{"compound": "CH3N(C)CHC adsorbed on Co(0001)", "method": "rev-vdW-DF2", "closest C(ads)–Co(surf) contact [Å]": 1.85, "carbon–carbon bond length in the adsorbate [Å]": 1.39, "longest C-H bond length in the adsorbate [Å]": 1.10, "longest C-N bond length in the adsorbate [Å]": 1.46}